DFT results

At the r²SCAN level, an O atom (neighbours Ga at 1.93 Å (which has 5 O), In at 2.09 Å (5 O), In at 2.11 Å (6 O), In at 2.16 Å (6 O); 3.86 Å from the defect) at interstitial H (charge -1; as H on metal; nearest metals In at 1.9 Å, Zn at 1.9 Å, In at 2.3 Å, Ga at 3.1 Å and In at 3.3 Å) in reduced-density amorphous InGaZnO₄ (ρ = 4.75 g cm⁻³) (remark: such values missed their lab check; a learned potential made the glass; usually not the lowest form at this charge; includes a lasting rearrangement of the glass) shows a ¹⁷O NMR quadrupolar coupling parameter C_Q of -1.84 MHz and a quadrupolar asymmetry parameter η_Q of 0.61.